r2SCAN predicts that Nb2Ru5CuB2 [No. 127] has a reflectivity (450 nm) of 57 %, a reflectivity (550 nm) of 58 %, a reflectivity (633 nm) of 58 % and a reflectivity (650 nm) of 58 %.

r²SCAN+rVV10 gives La4SbPSe2 [P2/m] a reflectivity (450 nm) of 28 %, a reflectivity (550 nm) of 28 %, a reflectivity (633 nm) of 23 % and a reflectivity (650 nm) of 21 %.

r2SCAN predicts that YRh4In6 [No. 121] has a reflectivity (450 nm) of 44 %, a reflectivity (550 nm) of 52 %, a reflectivity (633 nm) of 58 % and a reflectivity (650 nm) of 58 %.

r2SCAN predicts that Pt2SnSb [Pmma] has a reflectivity (450 nm) of 54 %, a reflectivity (550 nm) of 64 %, a reflectivity (633 nm) of 65 % and a reflectivity (650 nm) of 65 %.

r2SCAN gives Ta5Co [No. 65] a reflectivity (450 nm) of 55 %, a reflectivity (550 nm) of 56 %, a reflectivity (633 nm) of 59 % and a reflectivity (650 nm) of 60 %.

r2SCAN gives TiV8 [No. 139] a reflectivity (450 nm) of 58 %, a reflectivity (550 nm) of 59 %, a reflectivity (633 nm) of 59 % and a reflectivity (650 nm) of 59 %.

r2SCAN gives Sc3Pt4Si4 [No. 71] a reflectivity (450 nm) of 43 %, a reflectivity (550 nm) of 49 %, a reflectivity (633 nm) of 50 % and a reflectivity (650 nm) of 49 %.

r²SCAN+rVV10 predicts that PdTeS [No. 156] has a reflectivity (450 nm) of 71 %, a reflectivity (550 nm) of 73 %, a reflectivity (633 nm) of 73 % and a reflectivity (650 nm) of 72 %.

r2SCAN predicts that Ba2Sr3Pd2 [C2/m] has a reflectivity (450 nm) of 38 %, a reflectivity (550 nm) of 53 %, a reflectivity (633 nm) of 57 % and a reflectivity (650 nm) of 57 %.

r2SCAN predicts that La2HfCo [Pnma] has a reflectivity (450 nm) of 63 %, a reflectivity (550 nm) of 60 %, a reflectivity (633 nm) of 62 % and a reflectivity (650 nm) of 63 %.

r2SCAN predicts that Pd3PtZn4 [Pmmm] has a reflectivity (450 nm) of 48 %, a reflectivity (550 nm) of 54 %, a reflectivity (633 nm) of 62 % and a reflectivity (650 nm) of 64 %.

r2SCAN predicts that Ba3Pt7Al2 [No. 166] has a reflectivity (450 nm) of 51 %, a reflectivity (550 nm) of 55 %, a reflectivity (633 nm) of 56 % and a reflectivity (650 nm) of 56 %.